Simulation summary

Crystal; Symmetry; Method; Remark; ΔE_f [eV per atom]
cubic Co2Fe4Mo6B; Fd-3m; DFT-PBE; -; -0.04
rhombohedral Al2Se2Te; R3m; PET-OMat-S (machine-learned potential); doubtful: it includes the strain energy of another functional's geometry; -0.59